{"compound": "am-InGaZnO4", "system": "Ga atom (bonded to 4 O; 3.47 Å from the defect) at an O vacancy (charge +2; the missing O was bonded to 1 In and 3 Zn; nearest metals Zn at 2.0 Å, Zn at 2.1 Å, In at 2.3 Å, Zn at 2.6 Å and In at 3.2 Å)", "method": "r²SCAN", "remark": "such values missed their lab check; a learned potential made the glass", "quadrupole coupling C_Q of ⁷¹Ga [MHz]": 13.7, "field-gradient asymmetry η": 0.50}